Task: estimate the HSE06 result for Al on Sn's site next to Al on Sn's site in rutile SnO2 [P42/mnm] (charge 0, spin 1, about C1 symmetry, nucleus: Sn with 6 O at 2.05 to 2.21 Å, 2.21 Å from the atom with the most spin) (remark: the isotropic part lacks core polarization).
Answer: smallest-magnitude principal value of the ¹¹⁹Sn hyperfine tensor 72.6 MHz, ¹¹⁹Sn HFC tensor principal value (second largest in magnitude) 74.5 MHz and largest-magnitude ¹¹⁹Sn A-tensor principal component 85.2 MHz